transition-state theory on HSE06-D3(BJ)//r2SCAN+rVV10 gives the reaction [C6H6N]* + HfCl4 → Cl* + [C6H6N]HfCl3 at a full inhibitor layer of aniline (bound by aniline + OH* → C6H6N* + H2O; 4.6 per nm²) on hydroxylated monoclinic HfO2(-111) surface with 2.3 terminal and 2.3 bridging OH groups per nm² (1.31 nm² slab cell, gas phase at 10 Pa) (remark: not checked against measurements; a higher saddle may lie on the way; an unconfirmed saddle; with estimated vibrations) a log10 of the net rate per site in s⁻¹ at 150 °C, ignoring competing reactions of -28.5, a log10 of the net rate per site in s⁻¹ at 250 °C, ignoring competing reactions of -23.3 and a log10 of the net rate per site in s⁻¹ at 350 °C, ignoring competing reactions of -19.8.

transition-state theory on r2SCAN+rVV10 predicts that HfCl4 adsorbed on a full inhibitor layer of 1,3-diisopropylimidazol-2-ylidene (bound by IiPr → IiPr*; 1.3 per nm²) on clean Cu(111) (slab cell with a surface area of 1.48 nm²) (remark: not checked against measurements; it binds more strongly between the inhibitors; rates may be too high at low temperature; with estimated vibrations) has an Arrhenius activation energy for molecular desorption (250 °C) of 0.44 eV, a base-10 logarithm of the Arrhenius A factor for non-dissociative desorption in s⁻¹ at 250 °C of 16.5, a log10 of the molecular desorption rate constant in s⁻¹ at 150 °C of 11.2, a log10 of the molecular desorption rate constant in s⁻¹ at 250 °C of 12.3 and a log10 of the molecular desorption rate constant in s⁻¹ at 350 °C of 12.9.

optB88-vdW//r2SCAN+rVV10 predicts that an inhibitor layer of aniline (bound by aniline → C6H6N* + ½ H2) on (2×1)-O/W(110) with 1/2 ML of O at 3-fold sites (slab cell with a surface area of 1.70 nm²) (remark: r2SCAN+rVV10 missed its lab check on layers' densities and losses) has a coverage at saturation, defined by site exhaustion or by further molecules gaining over 0.6 eV less than the first of 3.5 molecules per nm².

RPBE//r2SCAN+rVV10 gives butanethiol adsorbed on bare TaN(100), cubic phase, distorted (slab cell with a surface area of 1.54 nm²) (remark: not checked against measurements; a structure isn't fully relaxed; its electronic state is in doubt; the ideal slab's distortion is peculiar to this cell) a molecular ΔE_ads (negative for binding) of 0.00 eV.

r2SCAN+rVV10 gives the reaction [C8H18O3P]* + Mo(CO)6 → [C8H18O3P]Mo(CO)5* + CO at a full inhibitor layer of octylphosphonic acid (bound by OctPO3H2 + OH* → PC8H18O3* + H2O; 4.1 per nm²) on amorphous SiO2 with 4.1 OH per nm² (1.45 nm² cell) (remark: not checked against measurements; one patch of a glass that a learned potential made; the slab has a lower form) a reaction energy to the adsorbed products, relative to the separated reactants of 2.64 eV and an overall reaction energy, separated reactants to separated products of 2.32 eV.

r2SCAN+rVV10 predicts that the reaction Mo(MeCp)(CO)(NO)* + H2 → Mo(MeCp)(CO)(NO)(H2) (which leaves the surface) on AlN(0001), with NH2 on three in four of the top Al atoms and NH3 on the rest, carrying the product of Mo(MeCp)(CO)2(NO) → Mo(MeCp)(CO)(NO)* + CO (slab cell with a surface area of 1.00 nm²) (remark: the polar slab has an unscreened field) has a transition-state Bader charge of the reacting N atom of -1.54 e and a transition-state Bader charge of the reacting Mo atom of 1.45 e.

transition-state theory on optB88-vdW//r2SCAN+rVV10 gives the reaction Ru(C6H6)(chd) → Ru(C6H6)* + chd (Ru(C6H6)(chd) = (benzene)(1,3-cyclohexadiene)ruthenium) on hydroxylated m-ZrO2(-111) with 4.5 × 10¹⁴ bridging OH/cm² (1.33 nm² slab cell, gas phase at 10 Pa) (remark: r2SCAN+rVV10 missed its lab check on sticking probabilities; a lower path may exist) an Arrhenius activation energy of the surface reaction starting from the adsorbed state at 250 °C of 1.96 eV, a log k (base 10, k in s⁻¹) for the surface reaction from the adsorbed state at 250 °C of -6.0, a log10 k_r (reverse reaction, k_r in s⁻¹) at 250 °C of 5.8 and a log10 of the reaction probability at 250 °C of -15.4.

RPBE//r2SCAN+rVV10 predicts that the reaction C7H18NSi* + H2 → SiMe3(NEt2) + H* at a full inhibitor layer of (diethylamino)trimethylsilane (bound by SiMe3(NEt2) → SiC7H18N* + ½ H2; 1.9 per nm²) on clean Ru(0001) (slab cell with a surface area of 1.57 nm²) (remark: r2SCAN+rVV10 missed its lab check on layers' densities and losses) has a reaction energy to the adsorbed products, relative to the separated reactants of -0.60 eV.

transition-state theory on rev-vdW-DF2//r2SCAN+rVV10 predicts that the reaction [C6H5N]H* + AlH3(NMe3) → [C6H5N]AlH2(NMe3)* + H2 (AlH3(NMe3) = trihydrido(trimethylamine)aluminium) at a full inhibitor layer of aniline (bound by aniline → C6H6N* + ½ H2; 4.5 per nm²) on bare TiN(100) slab (1.78 nm² slab cell, gas phase at 10 Pa) (remark: not checked against measurements; with estimated vibrations) has a log10 k_r (reverse reaction, k_r in s⁻¹) at 250 °C of 4.6 and a log10 of the reaction probability at 250 °C of -23.7.

r2SCAN+rVV10 gives the reaction MoO2Cl2 → MoO2Cl* + Cl* at a full inhibitor layer of aniline (bound by aniline + OH* → C6H6N* + H2O; 4.9 per nm²), less one molecule per cell, on hydroxylated w-ZnO(0001) with 5.6 bridging OH nm⁻² (slab cell with a surface area of 1.44 nm²) (remark: not checked against measurements; in the adsorbed product the ligand only bridges to the surface; other bonds change too; the polar slab has an unscreened field) a reaction energy to the adsorbed products, relative to the separated reactants of -1.63 eV.

rev-vdW-DF2//r2SCAN+rVV10 gives MoCl5 adsorbed on a full inhibitor layer of pyridine (bound by pyridine → C5H4N* + ½ H2; 4.2 per nm²) on clean Pt(111) (slab cell with a surface area of 1.67 nm²) (remark: not checked against measurements; the adsorbed precursor is ionized, so this holds only at about one per cell) a molecular ΔE_ads (negative for binding) of -1.85 eV.

transition-state theory on rev-vdW-DF2//r2SCAN+rVV10 gives the reaction Ru(EtCp)* + H2 → RuH(EtCp)* + H* (with that H on an atom that held the fragment) on a-TiO2 (4.1 OH/nm²) bearing O-Ru(EtCp)* formed by O-H* + Ru(EtCp)(NC4H4) → O-Ru(EtCp)* + C4H4NH (1.46 nm² slab cell, gas phase at 10 Pa) (remark: not checked against measurements; one patch of a glass that a learned potential made; with estimated vibrations) a log k (base 10, k in s⁻¹) for the surface reaction from the adsorbed state at 250 °C of 2.9.

transition-state theory on r2SCAN+rVV10 predicts that the reaction MoO2Cl2 → MoOCl2(H)* + O* (in which the surface's Si-Ge bond parts, with what it took from the surface in brackets) at a full inhibitor layer of (dimethylamino)trimethylsilane (bound by SiMe3(NMe2) + H* → SiC3H9* + C2H7N; 3.3 per nm²), less one molecule per cell, on Si0.5Ge0.5(100):OH,H with OH on Si and H on Ge in each dimer, alternating sides along the row (1.22 nm² slab cell, gas phase at 10 Pa) (remark: not checked against measurements; a structure isn't fully relaxed; from a constrained structure, not a true saddle; one random arrangement of the alloy; other bonds change too; the product can fall back, so it assumes a further step that takes 1 s; with estimated vibrations) has a log10 of the net rate per site in s⁻¹ at 250 °C, ignoring competing reactions of -6.0, a log10 of the net rate per site in s⁻¹ at 400 °C, ignoring competing reactions of -6.4 and a log10 of the net rate per site in s⁻¹ at 550 °C, ignoring competing reactions of -7.9.

transition-state theory on rev-vdW-DF2//r2SCAN+rVV10 predicts that the reaction [C6H5N]H* + AlCl3 → [C6H5N]AlCl2* + HCl at a full inhibitor layer of aniline (bound by aniline → C6H6N* + ½ H2; 2.6 per nm²) on clean Mo(110) (1.54 nm² slab cell, gas phase at 10 Pa) (remark: not checked against measurements; from a constrained structure, not a true saddle; the products lie above the transition state; with estimated vibrations) has a log10 of the net rate per site in s⁻¹ at 150 °C, ignoring competing reactions of -11.1, a log10 of the net rate per site in s⁻¹ at 250 °C, ignoring competing reactions of -6.2 and a log10 of the net rate per site in s⁻¹ at 350 °C, ignoring competing reactions of -3.4.

rev-vdW-DF2//r2SCAN+rVV10 predicts that the reaction F* + Hf(MeCp)2Me(OMe) → OMe* + Hf(MeCp)2MeF (Hf(MeCp)2Me(OMe) = methoxo(methyl)bis(methylcyclopentadienyl)hafnium) on amorphous Al2O3 bearing 7.2 fluorine atoms per square nanometer (slab cell with a surface area of 2.22 nm²) (remark: r2SCAN+rVV10 missed its lab check on barriers; a higher saddle may lie on the way; one patch of a glass that a learned potential made; the slab has a lower form) has an E_a from the adsorbed state of 1.21 eV and a TS energy relative to separated reactants of -0.78 eV.

r2SCAN+rVV10 gives the reaction Ru(tmm)(CO)3 → Ru(CO)3* + tmm* (Ru(tmm)(CO)3 = tricarbonyl(trimethylenemethane)ruthenium) on bare NiAl(110) slab (slab cell with a surface area of 0.92 nm²) (remark: this method missed its lab check on barriers; a higher saddle may lie on the way; the saddle covers only part of the step; the saddle may be that of another motion) a TS energy relative to separated reactants of -0.98 eV.

transition-state theory on optB88-vdW//r2SCAN+rVV10 predicts that the reaction N-[C6H12BO2]* + Hf(NMe2)4 → N-Hf(NMe2)3* + [C6H12BO2]NMe2 (Hf(NMe2)4 = tetrakis(dimethylamido)hafnium) at a full inhibitor layer of pinacolborane (bound by HBpin + H* → BC6H12O2* + H2; 1.7 per nm²) on a-Si3N4 slab terminated by NH2 (4.3 nm⁻²) and NH (4.3 nm⁻²) (1.16 nm² slab cell, gas phase at 10 Pa) (remark: not checked against measurements; its edge-sharing tetrahedra may be unusually reactive; one patch of a glass that a learned potential made; the slab has a lower form; with estimated vibrations) has a log k (base 10, k in s⁻¹) for the surface reaction from the adsorbed state at 250 °C of -13.6.

rev-vdW-DF2//r2SCAN+rVV10 predicts that the reaction O-H* + Mo(NtBu)2(NMe2)2 → O-Mo(NtBu)(NHtBu)(NMe2)2* (Mo(NtBu)2(NMe2)2 = bis(tert-butylimido)bis(dimethylamido)molybdenum) on native oxide of Co metal (wurtzite CoO(0001) model, 5.7 bridging OH groups per nm²) (slab cell with a surface area of 1.40 nm²) (remark: r2SCAN+rVV10 missed its lab check on barriers; this method nearly closes the oxide's gap) has an E_a from the adsorbed state of 0.32 eV and a TS energy relative to separated reactants of -1.10 eV.

r2SCAN+rVV10 predicts that an inhibitor layer of butanethiol (bound by BuSH → C4H9S* + ½ H2) on clean Ta(110) (1.23 nm² surface unit cell, packing density 0.8 molecules/nm²) has an average S-Ta distance in the surface bonds of 2.58 angstrom, a mean Bader charge of the largest adsorbed fragment of a molecule of -0.82 e and a difference in cell dipole moment, inhibited minus uninhibited surface (positive if its positive end points outward) of 0.56 e Å.

transition-state theory on optB88-vdW//r2SCAN+rVV10 gives the reaction Ru(tmm)(CO)3 → RuC7H6O3* (in which the surface's O-H bond parts; Ru(tmm)(CO)3 = tricarbonyl(trimethylenemethane)ruthenium) at a full inhibitor layer of butanethiol (bound by BuSH + OH* → C4H9S* + H2O; 5.8 per nm²), less one molecule per cell, on hydroxylated hexagonal La2O3(0001), with 10.0 OH per nm² (1.20 nm² cell, gas at 10 Pa) (remark: not checked against measurements; a higher saddle may lie on the way; an unconfirmed saddle; other bonds change too; the product can fall back, so it assumes a further step that takes 1 s; the slab has a lower form; the surface has many forms, and lower ones may exist; with estimated vibrations) a log10 of the net rate per site in s⁻¹ at 150 °C, ignoring competing reactions of -31.6, a log10 of the net rate per site in s⁻¹ at 250 °C, ignoring competing reactions of -28.5 and a log10 of the net rate per site in s⁻¹ at 350 °C, ignoring competing reactions of -26.3.

HSE06-D3(BJ)//r2SCAN+rVV10 gives H2 adsorbed on Si(100)-(2×1), with one H on each dimer atom, carrying the product of Si-H* + Ru(dmpd)2 → Si-Ru(dmpd)* + Hdmpd (with further changes of bonds) (slab cell with a surface area of 1.18 nm²) (remark: not checked against measurements; includes a rearrangement of the surface; the precursor's own reaction is doubtful) a molecular ΔE_ads (negative for binding) of -0.19 eV.

transition-state theory on rev-vdW-DF2//r2SCAN+rVV10 gives the reaction O-H* + Ru(EtCp)2 → O-Ru(EtCp)* + EtCpH (Ru(EtCp)2 = bis(ethylcyclopentadienyl)ruthenium) on hydroxylated rutile SnO2(110), with 4.7 terminal OH and 4.7 bridging OH per nm² (1.29 nm² slab cell, gas phase at 10 Pa) (remark: this method missed its lab check on sticking probabilities; sensitive to the slab's thickness) a log10 of the reaction probability at 250 °C of -15.6.

optB88-vdW//r2SCAN+rVV10 gives the reaction MoCl5 → MoCl5* (between the inhibitors) at a full inhibitor layer of ethanol (bound by EtOH → C2H5O* + ½ H2; 5.4 per nm²) on bare Co(0001) (1.47 nm² cell) (remark: not checked against measurements; the inhibitors move aside, over an unknown barrier) a reaction energy to the adsorbed products, relative to the separated reactants of -1.31 eV.

transition-state theory on r2SCAN+rVV10 predicts that the reaction O-H* + Hf(MeCp)2Me(OMe) → O-Hf(MeCp)2(OMe)* + CH4 (Hf(MeCp)2Me(OMe) = methoxo(methyl)bis(methylcyclopentadienyl)hafnium) on OH/4H-SiC(0001) (one OH on every first-layer Si) (0.98 nm² slab cell, gas phase at 10 Pa) (remark: not checked against measurements; on the hexagonally stacked one of this polytype's two terraces) has an E_A (Arrhenius) for volatile product desorption at 250 °C of 0.07 eV, a log10 of the pre-exponential factor for product desorption in s⁻¹ at 250 °C of 13.4 and a log10(k_des/s⁻¹) of the gaseous product at 250 °C of 12.7.

r2SCAN+rVV10 gives the reaction Ru(chd)(CO)3 → Ru(chd)(CO)2* + CO (Ru(chd)(CO)3 = tricarbonyl(1,3-cyclohexadiene)ruthenium) on a-WO3 surface (4.1 OH nm⁻²) representing the native oxide of tungsten (slab cell with a surface area of 1.46 nm²) (remark: one patch of a glass that a learned potential made) an interatomic distance across the newly formed Ru–O bond in the relaxed product of 2.17 angstrom.